{"compound": "orthorhombic WB(100) surface", "system": "6.3 Å film", "method": "HSE06 hybrid DFT", "calculated electronic band gap [eV]": 0.0, "measured": "bulk WB (β, orthorhombic Bf CrB-type, Cmcm): band gap = 0 eV (metallic, no gap)"}
{"compound": "Ta4ZnGaC2", "space_group": "P-6m2", "system": "(11-20) surface, 6.2 Å film", "method": "HSE06 hybrid DFT", "calculated electronic band gap [eV]": 0.0}
{"compound": "ZrBi", "space_group": "P213", "method": "r2SCAN meta-GGA", "calculated electronic band gap [eV]": 0.0}
{"compound": "Rb2SrSnTe4(001) surface", "space_group": "I-42m", "system": "11.9 Å film", "method": "HSE12s", "calculated electronic band gap [eV]": 1.6}
{"compound": "HfV2B6", "space_group": "P6/mmm", "method": "GGA-PBEsol", "calculated electronic band gap [eV]": 0.0}
{"compound": "ordered Mg0.5Cd0.5S0.5Se0.5(010) surface", "space_group": "Pm", "system": "10.4 Å film", "method": "HSE06 hybrid DFT", "calculated electronic band gap [eV]": 3.1}
{"compound": "Ca2GaGeAs(010) surface", "space_group": "P2_1/m", "system": "4.1 Å film", "method": "HSE12", "calculated electronic band gap [eV]": 1.0}
{"compound": "Hg2ZnSTe2(11-20) surface", "space_group": "P3m1", "system": "4.4 Å film", "method": "HSEsol", "calculated electronic band gap [eV]": 2.3}
{"compound": "Mo2IrPt5", "space_group": "Amm2", "method": "DFT-LDA", "calculated electronic band gap [eV]": 0.0}
{"compound": "BiIn3Te6", "space_group": "P2_1/m", "system": "atomically thin sheet, 2 layers", "method": "rVV10", "calculated electronic band gap [eV]": 0.0}
{"compound": "MoCo2Pt", "space_group": "I-4m2", "method": "PBEsol+DMFT", "calculated electronic band gap [eV]": 0.0}
{"compound": "TiIrO4(110) surface", "space_group": "I4_1md", "system": "6.9 Å film", "method": "GGA-PBEsol", "calculated electronic band gap [eV]": 0.0}